Computed values

DFT (LDA) predicts that Ga$_3$RhIr$_2$Mg$_3$ (space group P$\bar{6}$2m) has a heat of formation of -0.5 eV per atom.

PET-MAD-S 1.6 (machine-learned potential) predicts that Ta3W2Cu (space group P4/mmm) has a mean atomic volume of 16 A^3/atom.

r2SCAN+rVV10 predicts that Pt$_2$Zr$_3$Hf (space group P4mm) has a DOS within ~0.2 eV of E$_F$ of 0.481 states/eV per atom.

DFT (PBEsol) gives TaNb$_2$MoC$_4$ (space group Pmmm) a mean atomic volume of 11 A^3/atom.